First-principles data

1. Ag2HgSnTe3S [No. 8], vacant Hg site (Va_{Hg}): r2SCAN+rVV10 with HSE06 band edges (remark: further charges may be stable) ε(0/-2) − E_v 0.24 eV, E_c − ε(0/-2) 0.31 eV
2. NiFeB [No. 140], substitutionally disordered alloy: r²SCAN average magnitude of the local Fe spin moment (atomic spheres) 2.46 μB, average magnitude of the local Ni spin moment (atomic spheres) 0.30 μB, average magnitude of the local B spin moment (atomic spheres) 0.09 μB
3. Y4Si2O7S3 [I41/amd], P on Si's site, in the growth that favours it most: r2SCAN with HSE06 band edges defect formation energy at mid-gap 1.02 eV
4. ordered In0.5Ga1.5O3 [No. 2], Mg dopant on a Ga site (Mg_{Ga}), 2i site at (0.42, 0.69, 0.82), under the growth conditions most favorable for the defect: r2SCAN with HSE06 band edges defect formation energy at mid-gap 1.22 eV
5. LiCuVO4 [Imma], neutral Li vacancy, Li-rich: r²SCAN formation energy before geometry optimization 4.79 eV
6. Ba4Sn3O10(001) surface [No. 139], top layer O, then Ba: r²SCAN shift of the outer O atoms toward the vacuum, relative to the slab midplane -0.02 Å
7. stannite Cu2ZnSiS4 [I-42m], Si vacancy, in the growth that favours it most: r2SCAN with HSE06 band edges formation energy in the +2 charge state with the Fermi level at the valence band maximum 2.98 eV, formation energy in the +1 charge state with the Fermi level at the valence band maximum 3.42 eV, formation energy in the -1 charge state with the Fermi level at the valence band maximum 4.11 eV, formation energy in the -2 charge state with the Fermi level at the valence band maximum 5.49 eV, formation energy in the -3 charge state with the Fermi level at the valence band maximum 7.37 eV, formation energy in the -4 charge state with the Fermi level at the valence band maximum 9.83 eV
8. TlLaGeSe4 [No. 61], Zr dopant on a La site (Zr_{La}): r2SCAN+rVV10 with HSE06 band edges FWHM at 300 K of the luminescence from hole capture by a centre of charge 0 0.25 eV
9. orthorhombic platinum silicide, Sb as a dilute alloying solute: r²SCAN (remark: it replaces Si; with a chemical potential of -0.44 eV for the replaced atom) dissolution energy from the elemental solute 1.28 eV
10. Ba2BiInSe5(100) surface [No. 36], top layer Ba2BiInSe5, then Ba2BiInSe5, from the bulk band edges: r2SCAN+rVV10 electron affinity (EA) 3.54 eV
11. WZ gallium arsenide, vacant Ga site (Va_{Ga}): r2SCAN with HSE06 band edges (remark: further charges may be stable) number of singly occupied orbitals in the +1 charge state 0.00, number of singly occupied orbitals in the -2 charge state 1, number of singly occupied orbitals in the -3 charge state 0.00
12. Cd3BeS4 [I-42m], (001) surface, ending in half a plane of Cd over 2 S: r²SCAN directionally averaged tensile surface stress -0.1 N/m